compound & system & functional & remark & log10 uptake rate on W(110) minus log10 uptake rate on Si$_3$N$_4$ at 150 °C & log10 uptake rate on W(110) minus log10 uptake rate on Si$_3$N$_4$ at 250 °C & log10 uptake rate on W(110) minus log10 uptake rate on Si$_3$N$_4$ at 350 °C \\
\hline
bare W(110) versus amorphous Si3N4 with 4.3 NH2 and 4.3 NH per nm² & initial uptake of tetrakis(tert-butoxo)hafnium after the inhibitor acetylacetone (enol) (100 Pa; a full layer wherever it stays), precursor at 10 Pa & transition-state theory on r2SCAN+rVV10 (no better than guessing on published processes) & this method missed its lab check on sticking probabilities; first steps on ideal surfaces, not a film's selectivity; one patch of a glass that a learned potential made; the slab has a lower form; this approach missed its lab check on selectivity; uptake on W(110) may be too high & -31.4 & -26.3 & -22.1 \\